Calculated properties

amorphous SiO$_2$ slab carrying 4.1 F atoms per nm² of surface, etch step (*O)2SiF2 + HF(g) → (*O)SiF3 + *OH (HF breaking the Si-O back bond), at the Si that starts bonded to F at 1.56, F at 1.58, O at 1.60 and O at 1.61 Å, whose 1.61 Å bond breaks, 1.45 nm² cell by HSE06-D3(BJ)//r2SCAN+rVV10 (remark: one edge is a state of the slab's back; one patch of a glass that a learned potential made; one site of one small amorphous model; the surface is metastable, as it has a lower form) -> theoretical gap of the thin slab with its surface states (before the step) 7.63 eV, highest occupied level of the slab (before the step, relative to vacuum) -9.82 eV, lowest unoccupied level of the slab (before the step, relative to vacuum) -2.19 eV, theoretical gap of the thin slab with its surface states (at the transition state) 7.60 eV, theoretical gap of the thin slab with its surface states (with the products adsorbed) 7.63 eV
β-Si$_3$N$_4$(0001) surface with 6.0 NH$_2$/nm² and 6.0 NH/nm², reaction N-SiH2I* + NH2 → N-SiH2(NH2)* + I (ligand's substitution by a radical; following N-H* + SiH2I2 → N-SiH2I* + HI; the grafted Si is bonded to one NH of the surface), 1.50 nm² cell by HSE06-D3(BJ)//r2SCAN+rVV10 -> theoretical gap of the thin slab with its surface states (before the step) 4.44 eV, highest occupied level of the slab (before the step, relative to vacuum) -5.42 eV, lowest unoccupied level of the slab (before the step, relative to vacuum) -0.97 eV, theoretical gap of the thin slab with its surface states (after the step, with any gaseous product gone) 4.18 eV, highest occupied level of the slab (after the step, with any gaseous product gone, relative to vacuum) -4.91 eV, lowest unoccupied level of the slab (after the step, with any gaseous product gone, relative to vacuum) -0.73 eV